Computed values

According to HSE06 ΔSCF on r²SCAN geometries, a Sb substitutional next to O in an interstitial position in diamond cubic elemental silicon (charge +1, atom: Sb with 4 Si at 2.54 to 2.56 Å and 1 O at 3.26 Å, part of the defect) (remark: such values missed their lab check, which had only other elements; one k-point can split like atoms by about 0.3 eV) has a Sb 3d core-level shift with respect to Sb_Si in the +1 charge state of -0.10 eV.